First-principles data

Calculations on Lu4Ir2AgAuC2 (space group No. 139) with vdW-DF2 yield a ΔEf of -0.7 eV/atom.